First-principles data

| Crystal | Space group | System | Method | Surface energy [J/m2] |
|---|---|---|---|---|
| AcSiS3 | P21/c | (10-1) surface | r²SCAN | 0.53 |